Crystal  Case  Functional  Remark  Partial charge of the nitrogen atom from intrinsic atomic orbitals, charge state +4 [e]
oxygen-vacancy–nitrogen complex near the interface of an amorphous HfO2 film on amorphous In2O3  0.0 Å into the amorphous HfO2 from interface 1  hybrid DFT (HSE06)  one site in one model; the defect moves or rebonds away from this site  0.08